Computed values

- TiNbC$_{2}$ (R$\bar{3}$m), B$_{\mathrm{C}}$, 1-in-14 replacement: r2SCAN density of states within about 0.4 eV of the Fermi energy 0.297 states/eV per atom
- ordered PbSe$_{0.4}$Te$_{0.6}$(010) slab (C2/m), 12.6 Å thick film: PBEsol CBM depth below vacuum 3.66 eV